- bare Si0.5Ge0.5(100), with buckled dimers (p(2×2)), F atom (bonded to Si of the surface) of reacted WF6 (split into F5W (on Ge and Si) and F (on Si)), coverage 0.82 per nm²: r²SCAN ΔSCF on r²SCAN+rVV10 geometries (remark: its lab check passed, but had no case like this; one random arrangement of the alloy; other products may be lower; less sure, as electrons probably drifted into a level that the hole pulls down) core-level F 1s binding energy (from the vacuum level of the adsorbate-free surface, calibrated to one measured line) 690.28 eV
- fluorinated wurtzite ZnO(10-10) slab, 11.9 F per nm², surface F atom (bonded to Zn, and to Al of the adsorbate; 0.1 Å below the adsorbate-free surface's top heavy atom) beside reacted AlMe2Cl (split into C2H6Al (on F, O and Zn) and Cl (on Zn)), coverage 0.75 per nm²: PBEsol ΔSCF on r²SCAN+rVV10 geometries (remark: its lab check passed, but had no case like this; the surface is metastable, as it has a lower form; other products may be lower) core-level F 1s binding energy (from the vacuum level of the adsorbate-free surface, calibrated to one measured line) 691.80 eV
- aminated monoclinic HfO2(001), with 3.8 bridging NH2 and 3.8 bridging OH per nm², F atom (bonded to Hf of the surface; accepting an H bond from N; one of 2 alike) of reacted XeF2 (split into Xe (with no bond to the surface) and 2 × F (on Hf)), coverage 0.95 per nm²: HSE06 ΔSCF on r²SCAN+rVV10 geometries (remark: its lab check passed, but had no case like this; the surface is metastable, as it has a lower form; other products may be lower) core-level F 1s binding energy (from the vacuum level of the adsorbate-free surface, calibrated to one measured line) 687.66 eV
- bare GaN (10-10) substrate, F atom (in F5W; bonded to W; F-W 1.83 Å; one of 3 alike) of the adsorbed product of the step WF6 → WF5* + F*, coverage 1.01 per nm²: HSE06 ΔSCF on r²SCAN+rVV10 geometries (remark: its lab check passed, but had no case like this; the product may have lower forms; less sure, as electrons probably drifted into a level that the hole pulls down) core-level F 1s binding energy (from the vacuum level of the adsorbate-free surface, calibrated to one measured line) 690.50 eV
- bare cubic TaN(100), distorted, F atom (bonded to Ta of the surface) of adsorbed atomic F, coverage 0.65 per nm²: RPBE ΔSCF on r²SCAN+rVV10 geometries (remark: its lab check passed, but had no case like this; the thin slab distorts; the surface is metastable, as it has a lower form; the slab is probably too thin, so it may be 0.4 eV off) core-level F 1s binding energy (from the Fermi level, calibrated to one measured line) 684.30 eV
- AlN(10-10), with one F on each top Al and one H on each top N, surface F atom (bonded to B of the adsorbate; 1.1 Å above the adsorbate-free surface's top heavy atom) beside reacted BCl3 (split into BCl2F (with F from the slab, with no bond to the surface) and Cl (on Al)), coverage 1.08 per nm²: PBEsol ΔSCF on r²SCAN+rVV10 geometries (remark: its lab check passed, but had no case like this; other products may be lower) core-level F 1s binding energy (from the vacuum level of the adsorbate-free surface, calibrated to one measured line) 693.23 eV
- bare Cu(111), F atom (bonded to Ga, and to Cu of the surface; one of 2 alike) of intact adsorbed GaF3, coverage 1.14 per nm²: RPBE ΔSCF on r²SCAN+rVV10 geometries (remark: its lab check passed, but had no case like this) core-level F 1s binding energy (from the Fermi level, calibrated to one measured line) 683.25 eV
- bare TiN (100) substrate, F atom (bonded to C, and to Ti of the surface) of intact adsorbed CF3, coverage 0.86 per nm²: RPBE ΔSCF on r²SCAN+rVV10 geometries (remark: its lab check passed, but had no case like this) core-level F 1s binding energy (from the Fermi level, calibrated to one measured line) 686.19 eV